1. interstitial H in amorphous In-Ga-Sn-Zn oxide (In:Ga:Sn:Zn = 2:1:1:2), 145-atom sample no. 4: HSE06 (relaxed in HSE06) (remark: a learned potential made the glass; the activation energy is too high, to judge by measurements on In-Ga-Zn oxides) long-range migration barrier from the deepest site (charge +1) 1.35 eV